{"compound": "Y4Pt3Ga16", "space_group": "P4/mmm", "method": "r²SCAN", "bandgap calculated with spin–orbit coupling (SOC) [eV]": 0.00}
{"compound": "Au4 In3 Sb1 Sn2", "space_group": "P3m1, trigonal", "method": "HSE", "bandgap calculated with spin–orbit coupling (SOC) [eV]": 0.00}
{"compound": "Ga1 Mg6 Sn2", "space_group": "Immm, orthorhombic", "method": "r²SCAN", "bandgap calculated with spin–orbit coupling (SOC) [eV]": 0.00}
{"compound": "Nb1 Pt1 Se5", "space_group": "Cmcm, orthorhombic", "method": "HSE", "bandgap calculated with spin–orbit coupling (SOC) [eV]": 0.00}